Calculated properties

monoclinic HfO2 in P21/c, W-Si pair (WHf–SiHf), net spin 2 μB at charge -2 and 1 μB at charge -3, in a metastable form at charge -2 / r2SCAN (remark: the pair isn't bound at some charges; one charge would lose its carrier to a band; from an extrapolated curve; such barriers missed their lab check, and real ones can be far lower) / Marcus capture barrier (electron capture at charge -2) 0.19 eV